{"compound": "ZnAuNiRh", "space_group": "F4̄3m, no. 216", "method": "DFT-PBEsol", "average volume per atom [Å^3/atom]": 13.5}